r²SCAN+D3(BJ) predicts that orthorhombic O$_{2}$S (Aea2) (at 3 GPa) has an electron effective mass of 1.78 electron masses.